Simulation summary

DFT-r2SCAN predicts that Nb3B4 (#71) has a density of 7.31 g/cm3, a ΔE vs. competing phases of -6 meV per atom and an electronic DOS g(EF) of 0.28 per eV per atom. In experiments on Nb3B4 (Immm), the density is 7.3 g/cm³. r2SCAN+rVV10 predicts that BeCdSn2P4 (#82) has a density of 4.49 g/cm3, a ΔE vs. competing phases of 24 meV per atom and an energy of cohesion of 3.50 eV/atom. DFT-r2SCAN gives Mg3(BO3)F3 (P63/m) a density of 3.02 g/cm3, a ΔE vs. competing phases of -21 meV per atom and an energy of cohesion of 5.59 eV/atom. In the lab, it shows a density of 2.98 g/cm³ (fluoborite, natural mineral). r2SCAN+rVV10 gives TaSb3O7 (#1) a density of 6.78 g/cm3, a ΔE vs. competing phases of 103 meV per atom and an energy of cohesion of 5.24 eV/atom. r2SCAN+rVV10 gives NaCl-type SnSb a density of 7.02 g/cm3, a ΔE vs. competing phases of 6 meV per atom, an energy of cohesion of 3.14 eV/atom and an electronic DOS g(EF) of 0.37 per eV per atom. When it is measured, the density is 6.94 g/cm³ (B1). DFT-r2SCAN gives Rh5Pt2 (#12) a density of 15.16 g/cm3, a ΔE vs. competing phases of 0 meV per atom, an energy of cohesion of 5.53 eV/atom and an electronic DOS g(EF) of 1.42 per eV per atom. DFT-r2SCAN predicts that K3NdSb2O6 (P-3m1) has a density of 4.24 g/cm3 and a ΔE vs. competing phases of -44 meV per atom. DFT-PBEsol predicts that Nb4CrSi3 (#140) has a density of 7.13 g/cm3, a ΔE vs. competing phases of 21 meV per atom and an electronic DOS g(EF) of 0.66 per eV per atom. DFT-r2SCAN gives Li5BiO5 (#12) a density of 4.65 g/cm3, a ΔE vs. competing phases of 0 meV per atom and an energy of cohesion of 3.99 eV/atom. DFT-r2SCAN predicts that Er2Ni12As7 (#174) has a density of 9.21 g/cm3, a ΔE vs. competing phases of -12 meV per atom and an electronic DOS g(EF) of 0.52 per eV per atom. r2SCAN+rVV10 gives nevskite (BiSe) a density of 7.93 g/cm3, a ΔE vs. competing phases of 5 meV per atom, an energy of cohesion of 2.97 eV/atom and an electronic DOS g(EF) of 0.057 per eV per atom. Experiment gives BiSe (P-3m1) a density of 8.4 g/cm³ (hexagonal). DFT-r2SCAN gives Dy3MgMn4Si4 (#99) a density of 6.28 g/cm3, a ΔE vs. competing phases of 41 meV per atom and an electronic DOS g(EF) of 0.57 per eV per atom. DFT-r2SCAN predicts that YIr2B2 (Fddd) has a density of 11.28 g/cm3, a ΔE vs. competing phases of -20 meV per atom, an energy of cohesion of 6.99 eV/atom and an electronic DOS g(EF) of 0.42 per eV per atom. DFT-r2SCAN predicts that Mg3MnNi2 (Fd-3m) has a density of 4.33 g/cm3, a ΔE vs. competing phases of -11 meV per atom, an energy of cohesion of 3.11 eV/atom and an electronic DOS g(EF) of 0.55 per eV per atom. DFT-r2SCAN predicts that AgRhS2 (P21/m) has a density of 5.90 g/cm3, a ΔE vs. competing phases of -28 meV per atom and an energy of cohesion of 4.02 eV/atom. DFT-PBEsol gives VPd6Al (#123) a density of 10.52 g/cm3, a ΔE vs. competing phases of -3 meV per atom and an electronic DOS g(EF) of 0.51 per eV per atom. DFT-r2SCAN gives YHf2N3 (#164) a density of 10.88 g/cm3, a ΔE vs. competing phases of 17 meV per atom, an energy of cohesion of 7.18 eV/atom and an electronic DOS g(EF) of 0.25 per eV per atom. r2SCAN+rVV10 gives Cd4Te2SeS (I-4) a density of 5.57 g/cm3, a ΔE vs. competing phases of 14 meV per atom and an energy of cohesion of 2.64 eV/atom. DFT-r2SCAN gives Sr3ZnNb2O9 (#164) a density of 5.62 g/cm3, a ΔE vs. competing phases of -6 meV per atom and an energy of cohesion of 6.00 eV/atom. In the lab, Sr3ZnNb2O9 (P-3m1) shows a density of 5.667 g/cm³ (1:2 ordered hexagonal perovskite, theoretical density from lattice parameters). vdW-DF-cx predicts that Al2SeS (P3m1) has a density of 2.68 g/cm3 and a ΔE vs. competing phases of 314 meV per atom. DFT-r2SCAN gives In3AsP2 (#9) a density of 5.00 g/cm3, a ΔE vs. competing phases of 3 meV per atom and an energy of cohesion of 3.19 eV/atom. DFT-r2SCAN gives ZrNbC2 (#166) a density of 7.16 g/cm3, a ΔE vs. competing phases of -4 meV per atom, an energy of cohesion of 7.68 eV/atom and an electronic DOS g(EF) of 0.31 per eV per atom. revTPSS predicts that CsCl-type RuAl has a density of 8.04 g/cm3 and an electronic DOS g(EF) of 0.80 per eV per atom. Measurements on RuAl (Pm-3m) find a density of 7.95 g/cm³ (B2). DFT-r2SCAN predicts that Sc3MgRh4 (R-3m) has a density of 7.38 g/cm3, a ΔE vs. competing phases of 0 meV per atom, an energy of cohesion of 5.42 eV/atom and an electronic DOS g(EF) of 0.30 per eV per atom. r2SCAN+U predicts that Ca3Mo2O7 (Cc) has a density of 4.62 g/cm3 and a ΔE vs. competing phases of 10 meV per atom. DFT-r2SCAN gives Ho3Al4 (Immm) a density of 6.39 g/cm3, a ΔE vs. competing phases of 36 meV per atom and an electronic DOS g(EF) of 0.47 per eV per atom. DFT-r2SCAN gives KScO2 (#166) a density of 3.53 g/cm3, a ΔE vs. competing phases of -108 meV per atom and an energy of cohesion of 5.66 eV/atom. In the lab, it shows a density of 3.46 g/cm³ (α-NaFeO2 type, powder). r2SCAN+U predicts that Al4Cr2O9 (P-3c1) has a density of 4.42 g/cm3. DFT-r2SCAN gives Zr2CN (#166) a density of 6.88 g/cm3, a ΔE vs. competing phases of 7 meV per atom, an energy of cohesion of 7.46 eV/atom and an electronic DOS g(EF) of 0.25 per eV per atom. DFT-r2SCAN predicts that CdP4 (#14) has a density of 3.80 g/cm3 and an energy of cohesion of 3.07 eV/atom. In experiments on CdP4 (P21/c), the density is 3.9 g/cm³ (monoclinic). r2SCAN+rVV10 gives TlAsO4 (#88) a density of 8.20 g/cm3, a ΔE vs. competing phases of -46 meV per atom and an energy of cohesion of 4.00 eV/atom. DFT-r2SCAN gives 2H-CuScO2 (#194) a density of 4.59 g/cm3, a ΔE vs. competing phases of 12 meV per atom and an energy of cohesion of 5.99 eV/atom.